Q: What does r²SCAN+rVV10 give for a slab model of the orthorhombic Pca21 ZrO₂ (011) surface (free-standing, 8 cation layers) (polar axis [001], coverage of 3 H₂O per 38 Å² on each face, with 1 H⁺ per 38 Å² shifted from the positive face to the negative face) (remark: not checked against measurements)?
A: The relative change in interlayer spacing from the bulk value for cation layers 1 and 2 (layer 1 at the positive face of the polarisation) is -6.7 %, the relative change in interlayer spacing from the bulk value for cation layers 2 and 3 (layer 1 at the positive face of the polarisation) is 3.1 %, the relative change in interlayer spacing from the bulk value for cation layers 3 and 4 (layer 1 at the positive face of the polarisation) is -1.2 %, the relative change in interlayer spacing from the bulk value for cation layers 4 and 5 (layer 1 at the positive face of the polarisation) is 0.5 %, the relative change in interlayer spacing from the bulk value for cation layers 5 and 6 (layer 1 at the positive face of the polarisation) is -0.5 % and the relative change in interlayer spacing from the bulk value for cation layers 6 and 7 (layer 1 at the positive face of the polarisation) is 1.4 %.